Simulation summary

At the r²SCAN level, InO(OH) [Pmn21] shows a static dielectric constant of 10.3.